When a surface Hf atom (bonded to 4 O and 2 F, and to Cl of the adsorbate; 3.3 Å below the adsorbate-free surface's top heavy atom) beside reacted SiCl4 (split into Cl3Si (on O) and Cl (on Hf)) on a-HfO₂ (6.7 F/nm²) (θ = 0.84 nm⁻²) is calculated with r2SCAN ΔSCF on r2SCAN+rVV10 geometries (remark: its lab check passed, but had no case like this; one small patch, and a learned potential made the glass; the surface is metastable, as it has a lower form; its calibration, in a metal, may not carry over; other products may be lower; less sure for a transition metal in a compound), the BE(Hf 4f7/2) relative to E_vac of the surface prior to adsorption (single-line experimental calibration) is 22.49 eV. We ran r2SCAN ΔSCF on r2SCAN+rVV10 geometries on a Hf atom (in a molecule with no bond to the surface; bonded to 4 N) of intact adsorbed Hf(NEt2)4 on Si₃N₄(0001) (β phase, NH₂: 6.0 nm⁻², NH: 6.0 nm⁻²) (θ = 0.67 nm⁻²) (remark: its lab check passed, but had no case like this; its calibration, in a metal, may not carry over; less sure for a transition metal in a compound) and found that its BE(Hf 4f7/2) relative to E_vac of the surface prior to adsorption (single-line experimental calibration) is 19.47 eV.